crystal & symmetry & system & theory & result \\
\hline
C1 Hf1 Mo1 N1 & #157 & - & HSE06 & mean density of states in a window of roughly ±0.4 eV centred on E$_{F}$ 0.329 states/eV per atom \\
Cu1 Nb2 & #140 & (1 0 1) facet, 7.6 Å film & v2-sregTM & mean density of states in a window of roughly ±0.2 eV centred on E$_{F}$ 1.270 states/eV per atom \\